First-principles data

compound, symmetry, system, method, remark, result
Ca3PtAl3Sn2, No. 189, -, HISS+SOC, -, density of states within about 0.2 eV of the Fermi energy 0.321 states/eV per atom
Nb3MoRu2, No. 65, "(010) facet, 13.4 Å film", DFT-r2SCAN, -, density of states within about 0.2 eV of the Fermi energy 0.725 states/eV per atom
La3Bi7, -, "slab model of the (010) surface, about 13 Å thick, with Sn for the outermost Bi", DFT-HSE06, doubtful, density of states within about 0.2 eV of the Fermi energy 0.582 states/eV per atom
SrNiCuSi, No. 187, "(11-20) facet, 8.1 Å film", DFT-PBEsol, -, density of states within about 0.2 eV of the Fermi energy 0.659 states/eV per atom
ZrCoGa, No. 189, "(10-10) facet, 19.8 Å film", DFT-r2SCAN, -, density of states within about 0.2 eV of the Fermi energy 0.727 states/eV per atom
WV2O6, No. 136, "(001) facet, 12.9 Å film", DFT-r2SCAN, -, density of states within about 0.2 eV of the Fermi energy 0.313 states/eV per atom; electron spin polarization in an energy window around EF 71.87 %; maximum local spin moment 1.637 μB
Mg5Y, No. 155, "(10-10) facet, 6.4 Å film", mTASK, -, density of states within about 0.2 eV of the Fermi energy 0.586 states/eV per atom
BaY2S3, No. 164, "(10-10) facet, 13.8 Å film", DFT-PBEsol, -, density of states within about 0.2 eV of the Fermi energy 0.475 states/eV per atom
CaTiIr2Ge, I-4m2, "(100) surface, 6.0 Å film", DFT-r2SCAN, -, density of states within about 0.2 eV of the Fermi energy 0.515 states/eV per atom
CaIrGaAl, No. 160, "(11-20) facet, 12.8 Å film", BEEF-vdW, -, density of states within about 0.2 eV of the Fermi energy 0.473 states/eV per atom
TaIr2, No. 65, "(010) facet, 18.0 Å film", DFT-r2SCAN, -, density of states within about 0.2 eV of the Fermi energy 0.514 states/eV per atom
InBi (indium monobismuthide), No. 187, "(11-20) facet, 8.6 Å film", AM05, doubtful, density of states within about 0.2 eV of the Fermi energy 0.523 states/eV per atom